Computed values

Rb₂KSc(BO₃)₂ (No. 164) by HSE06 hybrid DFT → static relative permittivity 8.6
Li2TlLuO4 (Pmc21) by r2SCAN meta-GGA → static relative permittivity 15.8
LiHg₂InTe₄ (No. 121) by GGA-PBEsol → static relative permittivity 16.5
marcasite-type iron diselenide (No. 58) by r2SCAN meta-GGA → static relative permittivity 23.1
CaPb2F6 (Immm) by GGA-PBEsol → static relative permittivity 19.2
BAsO₃ (No. 4) by r2SCAN meta-GGA → static relative permittivity 4.6
Mg₃Ga₂N₄ (No. 164) by r2SCAN meta-GGA → static relative permittivity 20.7
KCuO (No. 139) by HSE06 hybrid DFT → static relative permittivity 6.0
ZrTiO4 (Pnc2) by r2SCAN meta-GGA → static relative permittivity 37.8 [experimental value: ZrTiO4 (disordered (high-temperature form), Pbcn): static permittivity = 42.4 (ceramic, at 8.3 GHz, 94% dense, quenched, cation-disordered)]
Na₂ZnTiO₄ (No. 13) by r2SCAN meta-GGA → static relative permittivity 35.4
Zn(OH)I (Cc) by r2SCAN+rVV10 → static relative permittivity 6.3
Cu2CoRhO4 (C2/m) by r2SCAN meta-GGA → static relative permittivity 11.9